Computed values

reaction Mo((CH3)3CNH)(NH2)* → Mo((CH3)3CNH2)(NH)* on Mo/N-terminated β-Mo2N(001) by harmonic transition-state theory on RPBE//rev-vdW-DF2 => log10(k_rev/s⁻¹) at 300 °C 4.2
hexagonal Ru (P63/mmc, No. 194), N diffusing interstitially, at the top of the highest barrier on the 3D diffusion pathway, 3 Ru neighboring N by r2SCAN meta-GGA => net Bader charge of nitrogen -0.99 e, Bader atomic volume of nitrogen 7.3 Å³
gaseous SnMe2(acac), name: (acetylacetonato)dimethyltin by ωB97M-V//ωB97X-D3(BJ) (remark: not checked against measurements) => adiabatic ionization energy 4.90 eV
vapor-phase oxidative addition (OA) step Ir(CH2CHCH2)(CO)2 + SiH2Cl2 → Ir(CH2CHCH2)(SiH2Cl)Cl(CO)2 by transition-state theory with Eckart tunneling on ωB97M-V//ωB97X-D3(BJ) (remark: this method missed its lab check on rates; may be far slower at low pressure) => common logarithm of the high-pressure limiting rate coefficient in cm³ molecule⁻¹ s⁻¹ at 100 °C -24.3, common logarithm of the high-pressure limiting rate coefficient in cm³ molecule⁻¹ s⁻¹ at 200 °C -22.5, common logarithm of the high-pressure limiting rate coefficient in cm³ molecule⁻¹ s⁻¹ at 300 °C -21.2, common logarithm of the high-pressure limiting rate coefficient in cm³ molecule⁻¹ s⁻¹ at 400 °C -20.4
Cu (Fm-3m), Al-Al pair (Al on Cu's site), 108-site supercell, 2.70 Å apart, on lattice sites 2.53 Å apart, sharing 4 host neighbours by r2SCAN meta-GGA (remark: this method missed its lab check on indium's pairs in Cu and Ag) => binding energy of the complex (positive if association is favoured) -0.176 eV
α-quartz SiO2(0001) with 9.7 F per nm², recoil ejection of F from the surface, topmost F, bonded to 1 surface Si atom, initial velocity along the outward normal, 1.44 nm² supercell, T = 0 K by PBEsol on r²SCAN geometries (remark: not checked against measurements) => unrelaxed removal energy of neutral F (all atoms fixed) 7.32 eV
MgO (Fm-3m), vacancy of Mg next to a vacancy of O, charge +1, spin 1/2, about C4v symmetry, nucleus: Mg with 6 O at 2.00 to 2.24 Å, 2.24 Å from the atom with the most spin by HSE06 hybrid DFT => magnesium-25 quadrupole coupling constant eQV_zz/h 6.11 MHz, quadrupolar asymmetry parameter η_Q 0.00, net spin within the atom's Voronoi cell 0.008 electrons, spin-up minus spin-down s occupation in the atom's PAW sphere -0.002 electrons, p-projected spin magnetization within the atom's PAW sphere 0.001 electrons, d contribution to the site's PAW-sphere spin magnetisation 0.003 electrons
In-Ga-Zn oxide (amorphous, 2:3:1 metal atomic ratio), O atom (bonded to 2 Ga and 1 Zn at 1.84 to 1.92 Å), undefected host, quenched structure no. 2 by r2SCAN meta-GGA (remark: such values missed their lab check; a learned potential made the glass) => ¹⁷O QCC (C_Q) 5.08 MHz, η_Q 0.84
[MgCl(OH)(H2O)4] in aqueous solution, six-coordinate octahedral, total spin 0 by ωB97M-V/SMD//B3LYP-D4 with no outer waters => WBI of the Mg-Cl bond 0.14, WBI of the Mg–O(hydroxide) bond 0.14, magnesium–water Wiberg bond order (WBO) 0.08
bixbyite In2O3 (Ia-3, No. 206), S on the O site, charge +3, spin 1/2, about C1 symmetry, nucleus: In with 5 O at 2.07 to 2.20 Å and 1 S at 2.61 Å, 2.61 Å from the atom with the most spin by PBEsol on HSE06 geometries (remark: this charge is never the stable one) => ¹¹⁵In nuclear quadrupole coupling constant 150 MHz, net spin within the atom's Voronoi cell -0.001 electrons
Si(100)-(2×1), with one H on each dimer atom, band of the Si-H stretch of SiH bonded to three Si (one mode per cell) at the reacting site before the step Si-H* + BCl3 → Si-BCl2* + HCl, 1.2 nm² cell by rev-vdW-DF2 (remark: not checked against measurements) => IR intensity per cell from the dynamic dipole normal to the surface 17 km/mol
an isolated pair of neutral Pd and Ba atoms, lowest electronic state found, head-on collision, by centre-of-mass energy by scalar-relativistic LDA (remark: not checked against measurements) => distance of closest approach at 1000 eV 0.722 Å, distance of closest approach at 3000 eV 0.523 Å
reaction Ti(CH3)Cp2* → TiCp2* + CH3* on Al-terminated Al3Ti(110) by harmonic transition-state theory on RPBE//rev-vdW-DF2 (remark: a bond is so stretched that an adsorbate may be little more than its pieces; only an estimate, as no saddle converged) => log10 of the backward rate constant in site⁻¹ s⁻¹ at 300 °C and unit coverages 11.3
single Cl2 molecule on free-standing 1L h-BN with a triangular N-centred four-atom vacancy whose 6 edge atoms are replaced by O by transition-state theory on RPBE-D3(0) on r²SCAN+rVV10 geometries (remark: not checked against measurements; rough, by a factor of ten or more; no tunnelling) => log10 of the permeation rate per pore in s⁻¹ from the gas at 1 bar and 25 °C -28.5, log10 of the permeation rate per pore in s⁻¹ from the gas at 1 bar and 400 °C -10.0
amorphous TiO2 surface with an OH density of 4.1 nm⁻², reaction SiMe3(NMe2) → SiC5H15N(H)* (in which the surface's O-H bond parts, with what it took from the surface in brackets; SiMe3(NMe2) = (dimethylamino)trimethylsilane), supercell area 1.46 nm², p_gas = 10 Pa by transition-state theory on rev-vdW-DF2//r²SCAN+rVV10 (remark: this method missed its lab check on sticking probabilities; no saddle was found; one patch of a glass that a learned potential made; the product can fall back, so it assumes a further step that takes 1 s) => common logarithm of the net per-site reaction rate in s⁻¹ at 150 °C, competition from other reactions ignored 1.0, common logarithm of the net per-site reaction rate in s⁻¹ at 250 °C, competition from other reactions ignored -2.0, common logarithm of the net per-site reaction rate in s⁻¹ at 350 °C, competition from other reactions ignored -4.0, common logarithm of the net per-site reaction rate in s⁻¹ at 450 °C, competition from other reactions ignored -5.5
the gas-phase reaction AlCl2F → AlClF + Cl by a collision-limit estimate on PBE0-D3(BJ) with Lindemann falloff (remark: not checked against measurements) => common logarithm of an upper bound to k in s⁻¹ at 300 °C, N2 bath gas at 100 Pa -29.0
Ga adatom on a free-standing 1H-TaS2 monolayer containing a single top-layer S vacancy by rev-vdW-DF2 (remark: the same calculation in r2SCAN+rVV10 missed its lab check) => saddle-point energy for permeation relative to the free atom 0.76 eV, energy relative to bulk Ga at the transition state for passing through 3.42 eV, energy at the through-sheet saddle point with respect to an adatom on the defect-free sheet 4.00 eV
defect complex of an oxygen vacancy and an added chlorine atom near the a-HfO2/a-InGa3Zn2O8 heterointerface, in the amorphous InGa3Zn2O8, 0.7 Å away from interface 1 by HSE06 hybrid DFT (remark: one site in one model; includes a wider rearrangement of the stack; not checked against measurements) => binding energy with respect to atomic Cl (positive = exothermic binding), q = +1 → +1 3.53 eV
clean W(110), reaction [C5H14NSi]* + HfI4 → I* + [C5H14NSi]HfI3* at a full inhibitor layer of (dimethylamino)trimethylsilane (bound by SiMe3(NMe2) → SiC5H14N* + ½ H2; 2.0 per nm²), 1.48 nm² surface unit cell by optB88-vdW//r²SCAN+rVV10 (remark: not checked against measurements) => reaction energy to the adsorbed products, relative to the separated reactants -0.44 eV
the (41-52) twin boundary in WC-type MoP by r2SCAN meta-GGA (remark: not checked against measurements) => work of separation (W_sep) 2.89 J m⁻²
methyl-terminated OSG (SiCOH) with Me/Si = 1.0 (Si22C22O33H66 cell), one CH4 molecule, one amorphous cell, at the diffusion path's bottleneck, nearest atom 2.01 Å from its center in the gas-free matrix, minimum penetrant–matrix distance H–H 2.11 Å by rev-vdW-DF2 on r²SCAN+rVV10 geometries (remark: not checked against measurements; the glass is a bond-switching model; what the saddle joins is unconfirmed; a lower path may be missing; the top is approximate, as no saddle converged) => permeation barrier (highest point on the lowest-barrier path through the glass, relative to the free gas) 0.14 eV, overall diffusion barrier along the optimal minimum-energy path (MEP) through the glass, referenced to the lowest-energy site 0.36 eV
gas-phase dissociation PH2(NMe2) → PH(NMe2) + H by r²SCAN-D4//ωB97X-D3(BJ) (remark: not checked against measurements) => bond strength (BDE, 0 K) 2.97 eV
decomposition of surface-bound HCOOH to surface-bound HCOO and hydrogen adatom on Ir(111) by optB88-vdW//rev-vdW-DF2 (remark: the same calculation in rev-vdW-DF2 missed its lab check) => activation energy from the adsorbed reactant 0.37 eV, E_TS relative to the gas-phase reactant -0.38 eV
a Ga vacancy near the interface of Al2O3 on GaN(0001), 1.6 Å into the GaN from interface 2, the N face, (000-1), of GaN against Al2O3, at a site bonded to 4 N, Fermi level at the VBM of GaN, against α-Ga by HSE06 hybrid DFT (remark: one site in one model; a hybrid's energy for a metal is a doubtful reference; not checked against measurements) => defect formation energy in charge state 0 7.48 eV, defect formation energy in charge state -1 8.84 eV, defect formation energy in charge state -2 10.82 eV
polar orthorhombic (Pca21) ZrO2 with Ga on 6.25% of the cation sites and compensating vacancies on 1.56% of the O sites, (111) film at +1% biaxial strain, one quasi-random Zr30Ga2O63 cell by r2SCAN meta-GGA (remark: not checked against measurements) => unit-cell parameter a 5.308 Å, lattice constant b 5.074 Å, c-axis lattice constant 5.099 Å
(20-25) twin grain boundary in WC-structure TaN by r2SCAN meta-GGA (remark: not checked against measurements) => work of separation relative to the crystal's relaxed free surfaces 4.97 J m⁻², single-crystal cleavage work parallel to the boundary planes 7.18 J m⁻²
interstitial Ag in amorphous Ta50N32O18, inserted into the largest voids, then relaxed, average over sites by r2SCAN meta-GGA (remark: this method missed its lab check; a learned potential made the glass; other atoms move most in some hops; the glass settled further at some sites; single hops understate the barrier to diffusion) => lowest barrier for a single hop 1.04 eV, solution energy at the easiest hop's saddle against bulk Ag 2.97 eV
amorphous oxide of In and Zn in the atomic ratio 1:1, O atom (bonded to 1 In and 2 Zn; to 1 In and 3 Zn without the defect; 3.70 Å from the defect) at interstitial H (charge -1; as a hydroxyl; nearest metals Zn at 2.7 Å, In at 2.7 Å, In at 2.8 Å, Zn at 2.8 Å and In at 3.0 Å) by LAK on r²SCAN geometries (remark: such values missed their lab check; a learned potential made the glass; it may ionize in a larger cell; metals trap two of the electrons, and in HSE06 such forms are almost never as stable as charge +1; includes a lasting rearrangement of the glass) => ¹⁷O QCC (C_Q) 3.28 MHz
gas-phase ion-pair formation e⁻ + SnMe2(OH) → SnMe(OH)⁺ + CH3⁻ + e⁻ by ωB97M-V//ωB97X-D3(BJ) (remark: not checked against measurements) => thermodynamic threshold energy at 0 K 9.44 eV
In-Ga-Zn oxide (amorphous, 1:2:1 metal atomic ratio), Ga atom (bonded to 4 O at 1.80 to 1.93 Å), undefected host, quenched structure no. 2 by r²SCAN with semicore states (remark: such values missed their lab check; a learned potential made the glass) => nuclear quadrupole coupling constant C_Q of ⁷¹Ga 21.7 MHz
gaseous WF5(NH2), name: amidopentafluorotungsten by ωB97M-V//ωB97X-D3(BJ) => N(2p) character of the hole left by vertical ionisation 75 %, F(2p) character of the hole left by vertical ionisation 14 %, W(5d) character of the hole left by vertical ionisation 10 %, r_rms of the orbital vacated on vertical ionisation 1.4 Å
N_O in amorphous In-Ga-Zn-O (In:Ga:Zn = 2:1:1), O site, original bond lengths 1.94 Å (Zn) and 2.12, 2.14, 2.19 Å (In), Fermi energy at the CBM, relative to ½N2 and ½O2 by HSE06 (relaxed in HSE06) (remark: a learned potential made the glass; not checked against measurements, and a related check on crystals missed; one site in one model) => formation energy in charge state 0 5.09 eV, formation energy in charge state -1 3.87 eV